compound & system & functional & remark & result \\
\hline
α-cristobalite SiO₂(101) with 4.9 Q3 silanols (single Si-OH) per nm² & reaction Co(CO)3(NO) → Co(CO)2(NO)* + CO (neutral ligand's displacement), cell cross-section 1.63 nm² parallel to the surface & rev-vdW-DF2//r2SCAN+rVV10 & not checked against measurements & adsorption energy before reaction (negative if bound) -0.39 eV; reaction energy (from the separated reactants to the separated products) 0.91 eV; reaction energy (from the separated reactants to the adsorbed products, before desorption) 0.77 eV; desorption energy of the gaseous product 0.14 eV \\
gaseous SiH3(OiPr) & name: isopropoxysilane & binary-encounter-Bethe (BEB) theory on G0W0 levels//ωB97X-D3(BJ) & not checked against measurements & electron energy at the peak of the ionization cross section 74 eV \\